Calculated properties

Q: What does r²SCAN give for the (031) surface of Y2ScRu (Pnma)?
A: The work function is 3.21 eV.

Task: estimate the r2SCANh result for Ca$_8$BiIn$_{15}$O$_{32}$ (R-3m, no. 166).
Answer: calculated energy gap including spin-orbit interaction 2.46 eV, theoretical density 5.72 g/cm^3 and energy above the lowest-energy combination of other phases 30 meV/atom